{"formula": "surface reaction Zr(CH3O)(CH3)(a) → Zr(CH3O)(a) + CH3(a) on ZrSi2(021) terminated by Si (cell with c < a < b)", "xc": "r2SCAN+rVV10//rev-vdW-DF2", "remark": "the same calculation in rev-vdW-DF2 missed its lab check", "activation barrier from the adsorbed reactant [eV]": 0.26}